DFT results

C14H12Br4 [P-1], at 0.5 GPa
functional: r2SCAN+D3(BJ)
CBM effective mass: 0.97 m_0

ScN [P4₂/mnm], on the lattice of GaN
functional: HSEsol
CBM effective mass: 0.45 m_0

2H-CuAlO₂ [P6₃/mmc]
functional: mTASK
remark: doubtful: differences from other cells or methods may come from unequal k-meshes, smearings or other settings
CBM effective mass: 0.73 m_0

Ba2ZnO3 [P-3m1]
functional: PBEsol
CBM effective mass: 0.34 m_0

SrYF₅ [P4/mmm]
functional: vdW-DF3-opt2
CBM effective mass: 0.81 m_0

wolframite-type MgMoO₄
functional: TPSS
CBM effective mass: 1.88 m_0

Rb4SnPb3Br12 [I4/m]
functional: PBEsol
CBM effective mass: 0.20 m_0

K₂YBiS₄ [P2/m]
functional: mBJ
CBM effective mass: 0.52 m_0